Simulation summary

With PET-MAD-S 1.6 (machine-learned potential), we obtain for substitutional K on the Ba site (site 1 of 3) in Ba5Sb4 in P21/c, no. 14 (1-in-20 replacement) a substitution energy E_sub of 1.34 eV.
Calculations on substitutional Zr on the Hf site in Hf2ScBa3O9 in P-3m1, no. 164 (1-in-4 replacement) with DFT-HSE06 yield a substitution energy E_sub of 0.19 eV.
With DFT-PBEsol, we obtain for substitutional Nb on the Zr site in ordered Hf0.5Zr0.5As0.5P0.5 in P63mc, no. 186 (1-in-8 replacement) a substitution energy E_sub of 1.32 eV.
With MACE-MPA-0 (machine-learned potential), we obtain for substitutional Sr on the La site in ScLaB2O6 in R-3, no. 148 (1-in-4 replacement) a substitution energy E_sub of 2.25 eV.
With OFR2, we obtain for Cd substituting for Au (14-fold site) in Au8Cu4Bi in C2/m (1 in 16) (remark: doubtful: it includes the strain energy of another functional's geometry) a substitution energy E_sub of -0.41 eV.
With DFT-HSE06, we obtain for substitutional Cd on the Au site (next to 10 Au and 2 Sc) in Au5Sc in P-62m, no. 189 (1-in-30 replacement) (remark: doubtful: it includes the strain energy of another functional's geometry) a substitution energy E_sub of -0.31 eV.
Calculations on substitutional Rh on the Mg site (4-fold site) in Nb6Mg3O11 in P-3m1, no. 164 (1-in-6 replacement) with BLYP (remark: doubtful: it includes the strain energy of another functional's geometry) yield a substitution energy E_sub of 6.14 eV.
With optB88-vdW, we obtain for substitutional Hg on the Au site in Bi3AuCa4 in P4/mmm, no. 123 (1-in-4 replacement) (remark: doubtful: it includes the strain energy of another functional's geometry) a substitution energy E_sub of 0.53 eV.
Calculations on Au substituting for Pd (4-fold site) in Y2Pd3ZnSi4 in P-4m2 (1 in 12) with DFT-r2SCAN yield a substitution energy E_sub of 0.74 eV.
Calculations on Nb substituting for Sb (site 1 of 2) in Sc4Sb3Se in Cmmm (1 in 12) with SG4 (remark: doubtful: it includes the strain energy of another functional's geometry) yield a substitution energy E_sub of 4.39 eV.
Calculations on substitutional In on the Sn site (site 1 of 2) in Sn6Ru4Y in I-42m, no. 121 (1-in-18 replacement) with DFT-r2SCAN yield a substitution energy E_sub of 0.72 eV.
With r2SCAN+D3(BJ)-ATM, we obtain for substitutional Cd on the La site in TaLaBa2O6 in R-3, no. 148 (1-in-4 replacement) (remark: doubtful: it includes the strain energy of another functional's geometry) a substitution energy E_sub of 7.34 eV.
Calculations on Pb substituting for In (site 1 of 2) in In2Al5As7 in R3m (1 in 6) with DFT-PBEsol (remark: doubtful: it relaxed to a cell whose proportions differ from the given one's by over 8%) yield a substitution energy E_sub of 1.43 eV.
With DFT-HSE06, we obtain for substitutional Ru on the Sb site in famatinite Cu3SbS4 in I-42m, no. 121 (1-in-4 replacement) a substitution energy E_sub of 0.58 eV.
With DFT (LDA), we obtain for substitutional S on the Te site (next to 4 Ba and 2 La) in LaBaTe2 in P4/mmm, no. 123 (1-in-16 replacement) (remark: doubtful: it includes the strain energy of another functional's geometry) a substitution energy E_sub of -0.86 eV.
Calculations on substitutional Cl on the S site in Pd3S4 in Fd-3m, no. 227 (1-in-32 replacement) with DFT-PBEsol yield a substitution energy E_sub of 0.24 eV.
With DFT-HSE06, we obtain for substitutional As on the O site (site 5 of 6) in ordered SrHf0.75Ti0.25O3 in P-1, no. 2 (1-in-24 replacement) (remark: doubtful: it includes the strain energy of another functional's geometry) a substitution energy E_sub of 8.38 eV.
Calculations on V substituting for Ru in RuN2 in Pnnm (1 in 8) with DFT-r2SCAN (remark: doubtful) yield a substitution energy E_sub of -1.75 eV.
Calculations on Zn substituting for Ga (site 1 of 3) in In3Ga3As2Sb4 in Pmm2 (1 in 6) with mBEEF (remark: doubtful: it includes the strain energy of another functional's geometry) yield a substitution energy E_sub of 0.47 eV.
Calculations on substitutional W on the Ta site in TaZrHfSi6 in P2, no. 3 (1-in-4 replacement) with MACE-MPA-0 (machine-learned potential) yield a substitution energy E_sub of 0.61 eV.
Calculations on substitutional Sn on the Al site (site 2 of 3) in Al4Ag3AuSr2 in C222, no. 21 (1-in-12 replacement) with DFT-r2SCAN yield a substitution energy E_sub of -0.23 eV.
Calculations on substitutional Nb on the Ga site in L12 GaFe3 (1-in-8 replacement) with DFT-r2SCAN yield a substitution energy E_sub of 1.89 eV.
With DFT-PBEsol, we obtain for substitutional As on the Ge site (9-fold site) in Y5Ge3 in Fmmm, no. 69 (1-in-12 replacement) a substitution energy E_sub of -0.81 eV.
With DFT-r2SCAN, we obtain for substitutional Se on the I site (site 2 of 2) in SnInI3 in Cmcm, no. 63 (1-in-18 replacement) (remark: doubtful: it includes the strain energy of another functional's geometry) a substitution energy E_sub of 0.83 eV.